Simulation summary

According to HSE06+D3(BJ), ordered Hf0.8Zr0.2S1.8Te0.2 [P3m1] (-1.5% strain applied along the [11-20] axis) has a density of states N(E) averaged over approximately E_F ± 0.4 eV of 0.141 states/eV per atom, an E_strain of 2.042 meV/atom and a uniaxial normal stress (compression negative) of -1.950 GPa.
According to r2SCAN+D3(BJ), SrSbAs2 [C2/m] has a mean atomic volume of 27.9 Å^3/atom.
At the PET-OMat-S (machine-learned potential) level, Pb3AlHf8 [P422] shows a transverse acoustic velocity v_T in polycrystalline form of 2.252 km s⁻¹ and a Debye temperature from elastic constants of 261.9 K.
At the DSH level, Ge3S5Se [Cm] (+3% equibiaxial strain in (001)) shows a calculated direct band gap of 1.335 eV.
According to hybrid DFT (HSE06), Pb2Rh [Fm-3m] (remark: without LO-TO splitting) has an ω_max(Γ) of 129 cm^-1.
At the HSE06+D3 level, boron trichloride [P63/m] (under 3 GPa) (remark: without LO-TO splitting) shows an ω_max(Γ) of 961 cm^-1.
At the hybrid DFT (HSE06) level, RuCr4 [I4/m] (+2% equibiaxial strain in (001)) shows a density of states N(E) averaged over approximately E_F ± 0.2 eV of 0.792 states/eV per atom, an E_strain of 17.42 meV/atom and a mean in-plane normal stress in the tension-positive convention of 11.34 GPa.
At the DFT (r2SCAN) level, Al3Ni4Nb2Ge3 [I4/mmm] (remark: without LO-TO splitting) shows an ω_max(Γ) of 333 cm^-1.
At the DFT (r2SCAN) level, GaCuC4N4 [P-43m] shows a mean atomic volume of 19.6 Å^3/atom.
According to DFT (PBEsol), AlTiB4 [P6/mmm] (m/n superlattice, m = 1, n = 1) has a mean atomic volume of 8.4 Å^3/atom.
At the SevenNet-l3i5 (machine-learned potential) level, Nb5Bi [Cmmm] (remark: doubtful: it relaxed to a cell whose proportions differ from the given one's by over 8%) shows a formation energy from the elements of 0.13 eV atom⁻¹.
At the CHGNet 0.3.0 (machine-learned potential) level, AlGe2Sb [I-42d] (+1.6% biaxial strain in the (001) plane, other dimensions held) (remark: doubtful: it relaxed to a cell whose proportions differ from the given one's by over 8%) shows a lowest optical phonon frequency at Γ (imaginary shown as negative) of 25.88 cm^-1.
According to GAM, ordered In0.25Ga0.25Al0.5Sb [Cm] (remark: doubtful: it includes the strain energy of another functional's geometry) has a formation energy from the elements of 0.16 eV atom⁻¹.
According to DFT (r2SCAN), CoSe [P63/mmc] has a density of states N(E) averaged over approximately E_F ± 0.2 eV of 0.729 states/eV per atom, a direction-averaged ω_p of 4.628 eV, a Drude ħω_p (ab-plane component) of 3.780 eV, an intraband plasma frequency ω_p (E ∥ c) of 5.973 eV, a directionally averaged resistivity–mean free path product of 9.763 10⁻¹⁶ Ω m² and a basal-plane ρλ of 14.03 10⁻¹⁶ Ω m².
According to PBEsol+DMFT, CuRu3 [Pmmm] has a largest screened d-shell local moment in the paramagnetic phase of 0.208 Bohr magnetons, a maximum instantaneous local moment of a d shell of 1.601 Bohr magnetons and a ratio of the quasiparticle effective mass to the band mass of 1.250.
At the DFT (PBEsol) level, AgPS [Pnma] shows a density of states N(E) averaged over approximately E_F ± 0.4 eV of 0.070 states/eV per atom, a Voigt–Reuss–Hill shear modulus of 20.72 GPa, a polycrystalline Young's modulus (Hill) of 56.31 GPa, a VRH Poisson's ratio of 0.359, a polycrystalline P-wave velocity of 4.467 km s⁻¹ and a transverse acoustic velocity v_T in polycrystalline form of 2.096 km s⁻¹.
According to DFT (PBEsol), zinc blende beryllium selenide has a directionally averaged lattice thermal conductivity κ_L at 300 K of 110.6 W/(m·K) and an average lattice thermal conductivity of the isotopically pure crystal at 300 K of 272.0 W/(m·K).
At the DFT (r2SCAN) level, Ca3BeO4 [I-42m] (remark: doubtful) shows a directional harmonic mean hole mass ⟨1/m_h*⟩⁻¹ of 6.090 m_e.
According to DFT (r2SCAN), Ga2PtRh3 [P2/m] (+2% equibiaxial strain in (001)) has a density of states N(E) averaged over approximately E_F ± 0.2 eV of 0.690 states/eV per atom, an E_strain of 11.87 meV/atom and a mean in-plane normal stress in the tension-positive convention of 6.424 GPa.
According to DFT (LDA), CsH2N [Cm] (+2% equibiaxial strain in (100)) has a lowest optical phonon frequency at Γ (imaginary shown as negative) of 41.57 cm^-1.
According to DFT (PBEsol), fluorite-type In2Au (+0.8% strain applied along the [111] axis) has a lowest optical phonon frequency at Γ (imaginary shown as negative) of 115.3 cm^-1.
At the PET-MAD-S 1.6 (machine-learned potential) level, ZrTiMoCu [F-43m] shows a polycrystalline P-wave velocity of 5.252 km s⁻¹, a transverse acoustic velocity v_T in polycrystalline form of 2.731 km s⁻¹ and a Debye temperature from elastic constants of 358.7 K.
At the BEEF-vdW level, CdRb2F2I2 [I4/mmm] shows a bulk modulus K of 15 GPa.
According to vdW-DF-cx, TiGeO4 [C2221] (remark: doubtful: it includes the strain energy of another functional's geometry) has a formation energy from the elements of -2.33 eV atom⁻¹.
According to WC, SnLi2MgTe4 [I-4] (under 3 GPa) has a mean atomic volume of 29.7 Å^3/atom.
At the DFT (PBEsol) level, NaGeP [P63mc] shows a lowest optical phonon frequency at Γ (imaginary shown as negative) of 48.54 cm^-1, a ⟨ε_∞⟩ of 10.75 and a static refractive index n(0) averaged over directions of 3.279.
According to PET-OMat-S (machine-learned potential), YCaAsS [R3m] has a lowest optical phonon frequency at Γ (imaginary shown as negative) of 129.9 cm^-1, a directionally averaged lattice thermal conductivity κ_L at 300 K of 6.115 W/(m·K), a phonon thermal conductivity κ_ph in the plane normal to c at 300 K of 6.736 W/(m·K), a c-axis lattice thermal conductivity at 300 K of 4.873 W/(m·K) and an average lattice thermal conductivity of the isotopically pure crystal at 300 K of 6.187 W/(m·K).
According to MACE-MPA-0 (machine-learned potential), ordered Mg1.5Zn0.5OS [C2] has a transverse acoustic velocity v_T in polycrystalline form of 2.966 km s⁻¹ and a Debye temperature from elastic constants of 388.1 K.
At the DFT (PBEsol) level, ZrLa2CaO6 [R3] shows an ε(0) of 20.8.
At the DFT (r2SCAN) level, ScIr2Al3 [P6/mmm] shows a ρλ along the c-axis of 8.300 10⁻¹⁶ Ω m².
At the DFT (PBEsol) level, ordered CrIn0.5Ga0.5O4 [Imm2] (lattice parameters set to Mo2InGaO8 values) shows a lowest optical phonon frequency at Γ (imaginary shown as negative) of -326.3 cm^-1.
At the hybrid DFT (HSE06) level, VRb2KO4 [I-42m] (under 2.5 GPa) shows a calculated E_g of 5.35 eV.